Calculated properties

free-standing rutile (P42/mnm) TiO2(110) slab with 4 cation layers, 2 added O per 38 Å² on each face, bound as peroxide, 2×1 supercell
functional: r2SCAN+rVV10
remark: not checked against measurements; these methods wrongly put other TiO2 phases below rutile
energy relative to the bulk rutile (P42/mnm) phase and free O2 at 0 K: 468.6 meV per cation